tetragonal Hf2NiRu (space group P4/mmm, tetragonal) | r²SCAN | magnetic moment per atom 0.00 Bohr magnetons per atom
tetragonal Fe4Ga (space group I4/m, tetragonal) | r²SCAN | magnetic moment per atom 2.08 Bohr magnetons per atom
cubic NbCoRuIn (space group F-43m, cubic) | r²SCAN | magnetic moment per atom 0.00 Bohr magnetons per atom
cubic K4TlNp3O12 (space group Im-3m, cubic) | r²SCAN | magnetic moment per atom 0.00 Bohr magnetons per atom